1. NiRuWTi [P4mm]: PET-OMat-S (machine-learned potential) bulk modulus 207 GPa